Relaxed structures from a DFT study of one impact of a neutral 25 eV Ar atom on α-cristobalite SiO2(101) with 4.9 F per nm²; incident along the normal, aimed at a point 0.1 Å from the highest Si atom, on a line that passes 0.72 Å from F 1.3 Å above the top and 0.10 Å from Si 0.1 Å below the top

They can include metastable forms, forms that only their symmetry keeps from distorting, and reference structures, such as a clean host or a free molecule. Many lattices were held, and may come from another functional. Learned potentials proposed many of the starting structures, and made any amorphous part.

A slab after an impact (8 F, 8 H, 88 O and 48 Si atoms), relaxed in r2SCAN with the first 40 atoms held:
152
Lattice="12.8567 0 0 -2.0524 12.6918 0 0 0 26.2" pbc="T T F"
H 7.08 2.814 2
H 3.353 5.987 2
H -0.375 9.16 2
H 8.755 12.333 2
H 1.73 0.184 2.474
H 10.859 3.357 2.474
H 7.132 6.53 2.474
H 3.405 9.703 2.474
O 5.86 1.102 3.332
O 2.133 4.275 3.332
O 11.262 7.448 3.332
O 7.535 10.621 3.332
Si 6.589 2.542 3.355
Si 2.862 5.715 3.355
Si -0.866 8.888 3.355
Si 8.264 12.061 3.355
Si 2.254 0.294 3.843
O 9.266 0.518 3.774
Si 11.383 3.467 3.843
O 5.539 3.691 3.774
Si 7.656 6.64 3.843
O 1.812 6.864 3.774
Si 3.929 9.813 3.843
O 10.941 10.037 3.774
O 0 2.816 3.898
O 9.129 5.989 3.898
O 5.402 9.162 3.898
O 1.675 12.335 3.898
Si 5.232 0.017 4.345
O 2.383 1.84 4.29
Si 1.505 3.19 4.345
O 11.512 5.013 4.29
Si 10.634 6.363 4.345
O 7.785 8.186 4.29
Si 6.907 9.536 4.345
O 4.058 11.358 4.29
O 7.806 2.577 4.414
O 4.078 5.75 4.414
O 0.351 8.923 4.414
O 9.48 12.096 4.414
Si 5.375 4.885 4.847
Si 10.772 11.24 4.835
Si 9.107 1.721 4.856
O 10.416 2.669 4.885
O 6.684 5.842 4.885
Si 1.66 8.07 4.854
O 2.956 9.041 4.883
O -0.763 12.176 4.887
O 1.572 3.822 5.835
O 6.935 10.182 5.847
O 5.277 0.604 5.863
O 10.711 6.964 5.851
O 5.153 4.21 6.298
O 10.44 10.657 6.303
O 8.907 1.141 6.365
O 1.53 7.504 6.361
O 0.272 2.016 7.16
O 5.86 8.255 7.191
Si 4.703 0.268 7.336
Si 1.042 3.444 7.317
O 9.56 5.144 7.335
Si 6.484 9.733 7.332
O 1.963 11.504 7.321
Si 10.238 6.613 7.356
O -0.229 10.061 7.567
Si -1.683 10.75 7.731
O 3.644 1.362 7.819
O 7.345 3.739 7.758
Si 5.826 4.293 7.765
O 0 4.569 7.832
O 9.154 7.729 7.812
Si 9.525 1.223 7.861
Si 2.124 7.616 7.866
O 5.341 10.739 7.947
O 11.006 0.593 7.957
O 3.637 7.086 7.962
O 5.928 5.832 8.216
Si 1.177 10.45 8.248
O -1.514 12.287 8.201
Si 12.556 0.974 8.251
Si 8.798 4.134 8.334
Si 5.199 7.256 8.292
O 5.946 0.221 8.401
O 9.614 2.734 8.418
O 2.25 3.392 8.374
O 11.457 6.671 8.41
O 2.118 9.151 8.4
O 7.706 9.814 8.383
O 8.562 0.308 8.829
O 4.969 3.388 8.775
O 1.195 6.735 8.829
Si 9.01 8.968 8.838
O 10.309 9.931 8.818
Si 5.192 12.084 8.798
Si 3.557 2.606 8.889
Si -0.114 5.798 8.887
O -0.115 1.702 9.69
O 5.515 7.9 9.739
O 0.839 11.108 9.688
O 8.736 4.863 9.781
F 3.29 4.737 10.293
O 3.424 1.966 10.372
O -0.309 5.326 10.417
O 8.827 8.488 10.371
O 4.957 11.633 10.458
O 9.603 12.539 11.084
Si 12.243 1.368 11.187
O 7.368 3.232 11.235
Si 4.888 7.819 11.236
Si 8.26 4.579 11.298
O 3.942 9.172 11.283
Si 0.886 10.896 11.281
O 3.996 6.56 11.486
Si 3.89 10.704 11.612
O 11.082 2.385 11.659
O 11.081 8.101 11.685
O 0.555 9.374 11.67
O 2.427 11.286 11.691
O 7.356 11.312 11.669
Si 4.075 2.208 11.844
Si 9.561 8.621 11.806
Si 5.955 12.03 11.847
O 5.538 1.451 11.88
Si 0.304 5.354 11.938
O 7.326 5.765 11.852
Si 3.341 5.081 11.961
O 8.09 0.898 12.09
O 1.723 4.674 12.052
O -0.108 11.887 12.054
Si 8.895 11.574 12.151
O 0.582 1.434 12.26
Si 6.962 2.078 12.261
O 4.299 3.731 12.254
O 9.521 4.397 12.283
O 6.105 8.026 12.3
O 9.628 10.169 12.289
Si -0.354 8.28 12.444
O 0.415 6.887 12.469
Si 10.836 3.58 12.735
Si 7.265 7.035 12.849
O 4.887 11.234 12.782
Si 1.787 0.575 12.895
O 3.152 1.404 12.91
O 12.092 4.562 12.874
O 8.708 7.774 12.884
F 3.378 5.566 13.526
F 8.849 12.3 13.55
F 7.032 2.582 13.747
F -0.618 8.772 13.921
F 10.552 2.946 14.148
F 6.955 6.573 14.318
F 1.383 0.186 14.363

A slab (8 F, 8 H, 88 O and 48 Si atoms), relaxed in PBEsol with the first 40 atoms held:
152
Lattice="12.8567 0 0 -2.0524 12.6918 0 0 0 26.2" pbc="T T F"
H 7.08 2.814 2
H 3.353 5.987 2
H -0.375 9.16 2
H 8.755 12.333 2
H 1.73 0.184 2.474
H 10.859 3.357 2.474
H 7.132 6.53 2.474
H 3.405 9.703 2.474
O 5.86 1.102 3.332
O 2.133 4.275 3.332
O 11.262 7.448 3.332
O 7.535 10.621 3.332
Si 6.589 2.542 3.355
Si 2.862 5.715 3.355
Si -0.866 8.888 3.355
Si 8.264 12.061 3.355
Si 2.254 0.294 3.843
O 9.266 0.518 3.774
Si 11.383 3.467 3.843
O 5.539 3.691 3.774
Si 7.656 6.64 3.843
O 1.812 6.864 3.774
Si 3.929 9.813 3.843
O 10.941 10.037 3.774
O 0 2.816 3.898
O 9.129 5.989 3.898
O 5.402 9.162 3.898
O 1.675 12.335 3.898
Si 5.232 0.017 4.345
O 2.383 1.84 4.29
Si 1.505 3.19 4.345
O 11.512 5.013 4.29
Si 10.634 6.363 4.345
O 7.785 8.186 4.29
Si 6.907 9.536 4.345
O 4.058 11.358 4.29
O 7.806 2.577 4.414
O 4.078 5.75 4.414
O 0.351 8.923 4.414
O 9.48 12.096 4.414
Si 9.11 1.719 4.865
O 10.424 2.674 4.901
Si 5.382 4.892 4.865
O 6.697 5.847 4.901
Si 1.655 8.065 4.865
O 2.969 9.02 4.901
Si 10.785 11.238 4.865
O -0.758 12.193 4.901
O 5.272 0.649 5.851
O 1.545 3.822 5.851
O 10.674 6.995 5.85
O 6.947 10.168 5.85
O 8.899 1.136 6.372
O 5.171 4.308 6.372
O 1.446 7.481 6.372
O 10.575 10.655 6.372
Si 4.711 0.367 7.348
O 0.246 2.09 7.343
Si 0.983 3.539 7.348
O 9.376 5.264 7.343
Si 10.113 6.713 7.348
O 5.648 8.438 7.344
Si 6.386 9.887 7.348
O 1.921 11.61 7.344
O 3.651 1.529 7.765
O -0.078 4.701 7.765
O 9.053 7.875 7.765
O 5.327 11.05 7.765
Si 9.525 1.282 7.871
Si 5.797 4.454 7.871
Si 2.07 7.627 7.872
Si -1.657 10.8 7.872
O 10.995 0.589 7.955
O 7.267 3.763 7.955
O 3.541 6.936 7.955
O -0.187 10.108 7.955
O 9.695 2.832 8.342
O 5.968 6.005 8.341
O 2.24 9.177 8.343
O -1.487 12.35 8.343
O 5.928 0.431 8.425
Si 12.507 1.003 8.392
O 2.199 3.603 8.425
Si 8.78 4.177 8.392
O 11.329 6.777 8.424
Si 5.053 7.35 8.392
O 7.603 9.951 8.424
Si 1.325 10.523 8.393
O 8.539 0.512 8.912
Si 3.498 2.727 8.854
O 4.812 3.684 8.911
Si -0.23 5.899 8.853
O 1.085 6.855 8.91
Si 8.9 9.073 8.854
O 10.215 10.029 8.912
Si 5.174 12.247 8.855
O 12.569 1.661 9.881
O 8.841 4.833 9.882
O 5.115 8.006 9.882
O 1.387 11.179 9.882
O 3.26 2.127 10.35
O -0.469 5.3 10.35
O 8.661 8.473 10.349
O 4.936 11.646 10.35
O 7.492 3.089 11.29
O 3.764 6.262 11.291
O 0.038 9.435 11.291
O 9.168 12.608 11.289
Si 11.971 1.359 11.364
Si 8.243 4.532 11.364
Si 4.515 7.705 11.364
Si 0.788 10.878 11.365
Si 3.899 2.269 11.84
O 10.907 2.516 11.78
Si 0.172 5.442 11.839
O 7.18 5.69 11.78
Si 9.302 8.615 11.839
O 3.451 8.862 11.78
Si 5.575 11.788 11.84
O -0.276 12.035 11.78
O 5.37 1.575 11.87
O 1.642 4.746 11.868
O 10.772 7.919 11.869
O 7.046 11.094 11.871
O 7.803 0.654 12.281
Si 6.877 1.984 12.308
O 4.075 3.827 12.281
Si 3.148 5.156 12.307
O 0.348 7 12.28
Si -0.578 8.329 12.307
O 9.479 10.173 12.28
Si 8.553 11.503 12.307
O 0.297 1.388 12.479
O 9.426 4.56 12.479
O 5.698 7.734 12.478
O 1.971 10.907 12.479
Si 1.627 0.542 12.869
O 2.929 1.506 12.894
Si 10.756 3.716 12.869
O 12.057 4.68 12.894
Si 7.028 6.889 12.868
O 8.33 7.854 12.893
Si 3.301 10.062 12.868
O 4.604 11.025 12.893
F 6.872 2.589 13.775
F 3.14 5.761 13.775
F -0.585 8.933 13.775
F 8.552 12.108 13.775
F 10.568 3.131 14.329
F 6.84 6.305 14.328
F 3.113 9.478 14.328
F -0.614 12.65 14.329

A slab after an impact (8 F, 8 H, 88 O and 48 Si atoms), relaxed in PBEsol with the first 40 atoms held:
152
Lattice="12.8567 0 0 -2.0524 12.6918 0 0 0 26.2" pbc="T T F"
H 7.08 2.814 2
H 3.353 5.987 2
H -0.375 9.16 2
H 8.755 12.333 2
H 1.73 0.184 2.474
H 10.859 3.357 2.474
H 7.132 6.53 2.474
H 3.405 9.703 2.474
O 5.86 1.102 3.332
O 2.133 4.275 3.332
O 11.262 7.448 3.332
O 7.535 10.621 3.332
Si 6.589 2.542 3.355
Si 2.862 5.715 3.355
Si -0.866 8.888 3.355
Si 8.264 12.061 3.355
Si 2.254 0.294 3.843
O 9.266 0.518 3.774
Si 11.383 3.467 3.843
O 5.539 3.691 3.774
Si 7.656 6.64 3.843
O 1.812 6.864 3.774
Si 3.929 9.813 3.843
O 10.941 10.037 3.774
O 0 2.816 3.898
O 9.129 5.989 3.898
O 5.402 9.162 3.898
O 1.675 12.335 3.898
Si 5.232 0.017 4.345
O 2.383 1.84 4.29
Si 1.505 3.19 4.345
O 11.512 5.013 4.29
Si 10.634 6.363 4.345
O 7.785 8.186 4.29
Si 6.907 9.536 4.345
O 4.058 11.358 4.29
O 7.806 2.577 4.414
O 4.078 5.75 4.414
O 0.351 8.923 4.414
O 9.48 12.096 4.414
Si 9.109 1.719 4.873
O 10.424 2.67 4.902
Si 5.378 4.888 4.86
O 6.694 5.845 4.9
Si 1.654 8.063 4.862
O 2.968 9.022 4.901
Si 10.778 11.239 4.853
O -0.755 12.181 4.904
O 5.288 0.634 5.865
O 1.58 3.814 5.855
O 10.685 6.965 5.867
O 6.926 10.144 5.873
O 5.147 4.251 6.334
O 10.463 10.665 6.34
O 8.913 1.145 6.396
O 1.443 7.466 6.358
O 0.357 1.931 7.189
O 2.042 11.396 7.179
Si 4.724 0.194 7.325
O 5.932 8.168 7.313
Si 1.092 3.386 7.35
O 9.631 5.053 7.351
Si 10.262 6.555 7.385
Si 6.521 9.67 7.375
O -0.176 10.039 7.589
O 7.373 3.713 7.735
Si 5.847 4.268 7.802
O 3.649 6.967 7.777
Si 2.137 7.537 7.831
Si -1.64 10.722 7.774
O 3.62 1.217 7.9
Si 9.536 1.192 7.904
O 0.007 4.467 7.895
O 9.144 7.615 7.921
O 11.033 0.569 7.953
O 5.356 10.669 7.981
Si 1.272 10.405 8.213
Si 12.58 0.943 8.313
O -1.497 12.237 8.349
O 5.957 0.16 8.414
O 2.324 3.369 8.406
Si 8.811 4.098 8.38
O 5.93 5.771 8.394
O 11.523 6.65 8.401
Si 5.148 7.181 8.355
O 2.173 9.071 8.394
O 7.778 9.804 8.396
O 9.597 2.677 8.56
O 5.028 3.272 8.769
O 10.388 9.835 8.846
Si 5.208 12.022 8.833
O 8.591 0.238 8.867
Si 3.603 2.512 8.917
Si -0.076 5.74 8.906
O 1.273 6.638 8.854
Si 9.052 8.915 8.885
O 1.072 11.162 9.641
O -0.137 1.734 9.73
O 8.701 4.897 9.793
O 5.223 7.876 9.812
O 3.49 1.947 10.439
F 3.562 4.921 10.412
O -0.311 5.278 10.439
O 8.86 8.482 10.44
O 4.96 11.614 10.514
Si 0.919 11.021 11.248
O 11.577 0.026 11.292
Si 12.23 1.523 11.263
Si 8.283 4.715 11.354
Si 4.78 7.891 11.377
O 7.454 3.322 11.452
O 3.817 9.238 11.463
O 0.513 9.511 11.631
O 11.114 2.627 11.661
Si 3.862 10.79 11.742
O 7.383 11.259 11.686
O 7.327 5.928 11.841
O 11.103 8.075 11.844
Si 4.167 2.213 11.913
Si 0.4 5.412 11.92
O 3.954 6.669 11.909
Si 9.606 8.688 11.874
O 2.408 11.427 11.85
Si 6 12.034 11.875
O -0.149 12.063 11.863
O 5.637 1.451 12.014
O 1.797 4.662 12.016
O 8.21 0.914 12.077
Si 3.423 5.082 12.106
O 0.612 1.625 12.301
O 4.432 3.739 12.293
O 9.604 4.703 12.29
O 0.606 6.991 12.29
O 6.105 8.207 12.29
O 9.766 10.267 12.264
Si 8.886 11.607 12.261
Si 7.077 2.081 12.396
Si -0.261 8.335 12.439
Si 10.879 3.813 12.758
Si 1.795 0.663 12.863
Si 7.244 7.192 12.864
O 4.921 11.309 12.876
O 3.198 1.44 12.979
O -0.686 4.754 12.953
O 8.679 7.95 12.978
F 3.372 5.323 13.734
F 8.712 12.159 13.738
F 7.21 2.431 13.934
F -0.391 8.776 13.958
F 10.527 3.144 14.151
F 1.384 0.15 14.306
F 6.887 6.716 14.329

A slab (8 F, 8 H, 88 O and 48 Si atoms), relaxed in RPBE with the first 40 atoms held:
152
Lattice="12.8567 0 0 -2.0524 12.6918 0 0 0 26.2" pbc="T T F"
H 7.08 2.814 2
H 3.353 5.987 2
H -0.375 9.16 2
H 8.755 12.333 2
H 1.73 0.184 2.474
H 10.859 3.357 2.474
H 7.132 6.53 2.474
H 3.405 9.703 2.474
O 5.86 1.102 3.332
O 2.133 4.275 3.332
O 11.262 7.448 3.332
O 7.535 10.621 3.332
Si 6.589 2.542 3.355
Si 2.862 5.715 3.355
Si -0.866 8.888 3.355
Si 8.264 12.061 3.355
Si 2.254 0.294 3.843
O 9.266 0.518 3.774
Si 11.383 3.467 3.843
O 5.539 3.691 3.774
Si 7.656 6.64 3.843
O 1.812 6.864 3.774
Si 3.929 9.813 3.843
O 10.941 10.037 3.774
O 0 2.816 3.898
O 9.129 5.989 3.898
O 5.402 9.162 3.898
O 1.675 12.335 3.898
Si 5.232 0.017 4.345
O 2.383 1.84 4.29
Si 1.505 3.19 4.345
O 11.512 5.013 4.29
Si 10.634 6.363 4.345
O 7.785 8.186 4.29
Si 6.907 9.536 4.345
O 4.058 11.358 4.29
O 7.806 2.577 4.414
O 4.078 5.75 4.414
O 0.351 8.923 4.414
O 9.48 12.096 4.414
Si 9.109 1.714 4.884
O 10.428 2.675 4.92
Si 5.381 4.887 4.884
O 6.701 5.847 4.92
Si 1.654 8.06 4.884
O 2.973 9.02 4.92
Si 10.784 11.233 4.884
O -0.754 12.193 4.92
O 5.278 0.632 5.884
O 1.551 3.805 5.884
O 10.68 6.978 5.884
O 6.953 10.151 5.884
O 8.885 1.128 6.399
O 5.158 4.301 6.399
O 1.43 7.474 6.399
O 10.559 10.647 6.399
Si 4.721 0.356 7.402
O 0.246 2.074 7.399
Si 0.993 3.529 7.402
O 9.376 5.247 7.4
Si 10.123 6.702 7.402
O 5.648 8.421 7.4
Si 6.396 9.875 7.402
O 1.921 11.593 7.4
O 3.644 1.518 7.833
O -0.084 4.69 7.833
O 9.045 7.863 7.833
O 5.318 11.037 7.833
Si 9.525 1.267 7.908
Si 5.798 4.44 7.908
Si 2.07 7.613 7.908
Si -1.657 10.786 7.908
O 10.998 0.556 7.979
O 7.271 3.73 7.979
O 3.544 6.902 7.979
O -0.184 10.075 7.979
O 9.716 2.822 8.389
O 5.989 5.995 8.389
O 2.261 9.167 8.389
O -1.466 12.34 8.389
O 5.914 0.415 8.53
Si 12.504 0.987 8.463
O 2.187 3.588 8.529
Si 8.777 4.161 8.463
O 11.316 6.761 8.529
Si 5.05 7.334 8.463
O 7.589 9.934 8.529
Si 1.323 10.506 8.463
O 8.549 0.504 8.976
Si 3.503 2.71 8.952
O 4.822 3.676 8.975
Si -0.225 5.883 8.952
O 1.095 6.848 8.975
Si 8.905 9.056 8.952
O 10.224 10.021 8.975
Si 5.177 12.229 8.953
O 12.547 1.62 9.982
O 8.82 4.793 9.982
O 5.092 7.966 9.982
O 1.365 11.139 9.982
O 3.296 2.131 10.478
O -0.432 5.304 10.478
O 8.698 8.477 10.478
O 4.971 11.65 10.479
Si 11.962 1.354 11.491
O 7.489 3.071 11.473
Si 8.234 4.527 11.491
O 3.761 6.243 11.473
Si 4.507 7.7 11.491
O 0.034 9.416 11.473
Si 0.779 10.873 11.491
O 9.164 12.59 11.473
O 10.884 2.523 11.89
O 7.157 5.696 11.89
O 3.429 8.869 11.889
O -0.298 12.042 11.889
Si 3.904 2.259 12.003
Si 0.176 5.432 12.003
Si 9.305 8.605 12.003
Si 5.578 11.778 12.003
O 5.376 1.547 12.067
O 1.648 4.719 12.067
O 10.778 7.892 12.067
O 7.051 11.066 12.068
O 7.821 0.641 12.491
Si 6.883 1.975 12.522
O 4.093 3.813 12.491
Si 3.155 5.148 12.522
O 0.366 6.986 12.491
Si -0.572 8.321 12.522
O 9.496 10.16 12.49
Si 8.558 11.494 12.522
O 0.288 1.413 12.626
O 9.417 4.586 12.626
O 5.689 7.759 12.626
O 1.962 10.932 12.625
Si 1.607 0.531 13.02
Si 10.737 3.704 13.02
Si 7.009 6.877 13.02
Si 3.282 10.05 13.019
O 2.925 1.49 13.066
O 12.054 4.663 13.066
O 8.327 7.837 13.066
O 4.6 11.009 13.066
F 6.882 2.593 14.001
F 3.154 5.766 14
F -0.573 8.939 14
F 8.559 12.111 14.001
F 10.53 3.089 14.483
F 6.802 6.262 14.483
F 3.075 9.435 14.483
F -0.652 12.608 14.483

A slab after an impact (8 F, 8 H, 88 O and 48 Si atoms), relaxed in RPBE with the first 40 atoms held:
152
Lattice="12.8567 0 0 -2.0524 12.6918 0 0 0 26.2" pbc="T T F"
H 7.08 2.814 2
H 3.353 5.987 2
H -0.375 9.16 2
H 8.755 12.333 2
H 1.73 0.184 2.474
H 10.859 3.357 2.474
H 7.132 6.53 2.474
H 3.405 9.703 2.474
O 5.86 1.102 3.332
O 2.133 4.275 3.332
O 11.262 7.448 3.332
O 7.535 10.621 3.332
Si 6.589 2.542 3.355
Si 2.862 5.715 3.355
Si -0.866 8.888 3.355
Si 8.264 12.061 3.355
Si 2.254 0.294 3.843
O 9.266 0.518 3.774
Si 11.383 3.467 3.843
O 5.539 3.691 3.774
Si 7.656 6.64 3.843
O 1.812 6.864 3.774
Si 3.929 9.813 3.843
O 10.941 10.037 3.774
O 0 2.816 3.898
O 9.129 5.989 3.898
O 5.402 9.162 3.898
O 1.675 12.335 3.898
Si 5.232 0.017 4.345
O 2.383 1.84 4.29
Si 1.505 3.19 4.345
O 11.512 5.013 4.29
Si 10.634 6.363 4.345
O 7.785 8.186 4.29
Si 6.907 9.536 4.345
O 4.058 11.358 4.29
O 7.806 2.577 4.414
O 4.078 5.75 4.414
O 0.351 8.923 4.414
O 9.48 12.096 4.414
Si 9.106 1.712 4.896
O 10.429 2.667 4.922
Si 5.378 4.884 4.875
O 6.699 5.845 4.92
Si 1.654 8.057 4.887
O 2.974 9.019 4.918
Si 10.778 11.233 4.874
O -0.75 12.182 4.922
O 5.318 0.614 5.896
O 1.55 3.791 5.893
O 10.714 6.969 5.889
O 6.911 10.113 5.914
O 8.883 1.137 6.429
O 5.123 4.236 6.351
O 1.441 7.465 6.4
O 10.462 10.647 6.369
O 1.928 11.453 7.214
O 0.261 2.001 7.343
O 9.532 5.109 7.331
Si 4.693 0.224 7.359
Si 1.047 3.443 7.421
Si 10.214 6.597 7.409
O 5.754 8.237 7.422
Si 6.447 9.707 7.437
O -0.235 9.978 7.735
O 3.592 1.314 7.842
O 7.336 3.676 7.773
Si 5.819 4.288 7.832
Si -1.688 10.728 7.842
Si 2.082 7.578 7.913
O 9.097 7.711 7.881
O 10.979 0.53 8.008
Si 9.499 1.219 7.954
O -0.005 4.576 7.961
O 3.562 6.901 7.952
O 5.317 10.786 8.004
Si 1.227 10.44 8.292
Si 12.516 0.945 8.431
Si 8.778 4.129 8.397
O 5.947 5.807 8.399
O 2.211 9.143 8.413
O -1.5 12.264 8.375
O 2.266 3.42 8.514
Si 5.077 7.178 8.491
O 7.658 9.801 8.541
O 5.847 0.17 8.562
O 9.634 2.733 8.561
O 11.382 6.647 8.555
O 4.968 3.354 8.846
O 10.282 9.922 8.949
O 8.514 0.355 8.985
Si 3.563 2.537 8.956
Si -0.148 5.803 9.04
O 1.132 6.812 8.983
Si 8.984 8.931 8.966
Si 5.157 12.082 8.957
O 1.023 11.202 9.73
O 8.677 4.933 9.821
O -0.249 1.624 9.919
O 5.18 7.761 10.008
O 3.461 1.921 10.475
O 8.855 8.417 10.519
F 3.43 5.124 10.596
O -0.308 5.301 10.585
O 4.983 11.598 10.664
Si 0.874 11.014 11.344
O 7.495 3.267 11.447
Si 8.26 4.709 11.389
Si 12.175 1.471 11.489
Si 4.766 7.844 11.595
O 3.797 9.204 11.641
O 9.456 12.675 11.643
O 0.496 9.477 11.683
O 11.07 2.606 11.87
O 7.253 5.883 11.905
O 11.123 8.002 11.905
Si 3.829 10.769 11.886
O 2.376 11.425 11.923
O 5.629 1.432 12.041
Si 4.148 2.198 11.961
Si 9.606 8.596 11.974
O -0.187 12.03 12.037
Si 0.371 5.408 12.103
O 7.346 11.189 12.067
Si 5.972 12.015 12.107
O 1.752 4.613 12.248
O 8.205 0.904 12.303
O 4.433 3.736 12.307
O 9.581 4.739 12.341
Si 3.383 5.076 12.318
O 3.961 6.673 12.297
O 9.766 10.166 12.438
O 0.594 1.617 12.497
Si 7.051 2.098 12.471
O 0.623 6.986 12.512
O 6.124 8.186 12.481
Si -0.269 8.332 12.569
Si 8.883 11.508 12.596
Si 10.808 3.836 12.928
Si 1.797 0.652 13.038
Si 7.239 7.103 13.008
O 3.211 1.441 13.086
O -0.743 4.771 13.143
O 8.712 7.818 13.101
O 4.831 11.312 13.069
F 7.078 2.582 13.991
F 3.375 5.136 13.982
F -0.428 8.859 14.081
F 8.827 11.956 14.131
F 10.365 3.213 14.338
F 1.435 0.148 14.515
F 6.911 6.566 14.478
